Computed values

ScBiSe<sub>3</sub> (#2), on the lattice of ScBiS3 / PBEsol / electron effective mass 1.13 electron masses
HfMnC (#189) / PET-OMat-S (machine-learned potential) (remark: without LO-TO splitting) / highest zone-center phonon 504 cm⁻¹
CaHgGe (Pnma) / PBEsol (remark: doubtful) / refractive index at 589 nm 4.146 / extinction coefficient at 589 nm 3.857
Sm3MnAs2 (Pnma) / PBE / formation energy -0.85 eV per atom